First-principles data

| compound | space group | theory | V/N [Å3/atom] |
|---|---|---|---|
| Sn5ZnO6 | Pm | SevenNet-l3i5+D3(BJ) (machine-learned potential) | 17.5 |